Sc8AlInN10 (space group P2/m) / DFT (LDA) / minimum distance from In to its nearest neighbors: 2.233 Å / distance from indium to the furthest atom in its first coordination sphere: 2.253 Å